Simulation summary

* In1 Ir2 Si2 [I4/mmm, no. 139], Ir-193 Moessbauer spectrometry: r²SCAN isomer shift against Ir metal (Ir) 0.73 mm/s
* Sr2PdIrO6 [C2/m], 193Ir Mössbauer spectrum: r²SCAN isomer shift against Ir metal (Ir) 0.68 mm/s
* In1 Ir2 Mg2 [Immm, no. 71], Ir-193 Moessbauer spectrometry: r²SCAN isomer shift against Ir metal (Ir) 0.88 mm/s
* Ir1 Mg1 P1 [Pnma, no. 62], Ir-193 Moessbauer spectrometry: r²SCAN isomer shift against Ir metal (Ir) -0.26 mm/s
* Ir1 Mo1 O6 [P21/c, no. 14], Ir-193 Moessbauer spectrometry: r²SCAN isomer shift against Ir metal (Ir) 0.89 mm/s
* Ir2 Ni1 Ti1 [P4/mmm, no. 123], Ir-193 Moessbauer spectrometry: r²SCAN isomer shift against Ir metal (Ir) 1.03 mm/s
* Ba1 Ir1 O6 Ru1 [P312, no. 149], Ir-193 Moessbauer spectrometry: r²SCAN isomer shift against Ir metal (Ir) -0.06 mm/s
* Ca2CoRh2Ir2B4 [Fmmm], 193Ir Mössbauer spectrum: r²SCAN isomer shift against Ir metal (Ir) 0.99 mm/s
* Ir2 Nb1 Ni4 Ta1 [Amm2, no. 38], Ir-193 Moessbauer spectrometry: r²SCAN isomer shift against Ir metal (Ir) 1.34 mm/s
* Cu1 Ir1 Mg3 Pt1 Y3 [P-6, no. 174], Ir-193 Moessbauer spectrometry: r²SCAN isomer shift against Ir metal (Ir) 2.16 mm/s
* Hf6 Ir1 Se2 [P-62m, no. 189], Ir-193 Moessbauer spectrometry: r²SCAN isomer shift against Ir metal (Ir) 2.63 mm/s
* Ir1 Nb1 O6 Sr2 [P21/m, no. 11], Ir-193 Moessbauer spectrometry: r²SCAN isomer shift against Ir metal (Ir) -2.05 mm/s